Computed values

- Eu4OBr6 (space group P63mc): r2SCAN+rVV10 shifted to the HSE06 gap onset of direct absorption at 1 per μm 3.32 eV, calculated onset above band gap 0.20 eV, onset of direct absorption at 10 per μm 3.52 eV, direct absorption at 589 nm 0.00 per μm, efficiency of an ideal solar cell 0.5 μm thick by direct absorption 2.0 %
- PuLiF6 (space group R-3): r2SCAN shifted to the HSE06 gap onset of direct absorption at 1 per μm 4.51 eV, calculated onset above band gap 0.77 eV, onset of direct absorption at 10 per μm 6.19 eV, direct absorption at 589 nm 0.00 per μm, efficiency of an ideal solar cell 0.5 μm thick by direct absorption 0.1 %
- RaVSi2O7 (space group I4/mmm): r2SCAN+U shifted to the HSE06 gap onset of direct absorption at 1 per μm 5.17 eV, calculated onset above band gap 1.01 eV, onset of direct absorption at 10 per μm 6.53 eV, direct absorption at 589 nm 0.00 per μm, efficiency of an ideal solar cell 0.5 μm thick by direct absorption 0.0 %
- AgSr2F6 (space group Cmce): r2SCAN shifted to the HSE06 gap onset of direct absorption at 1 per μm 4.46 eV, calculated onset above band gap 1.31 eV, onset of direct absorption at 10 per μm 5.14 eV, direct absorption at 589 nm 0.00 per μm, efficiency of an ideal solar cell 0.5 μm thick by direct absorption 0.0 %